First-principles data

When Co2Pt2CuNi [Pmm2] (1 + 1 superlattice) is calculated with DFT-PBEsol, the spin polarisation near the Fermi level is -58.06 % and the largest spin moment on one atom is 1.825 μB.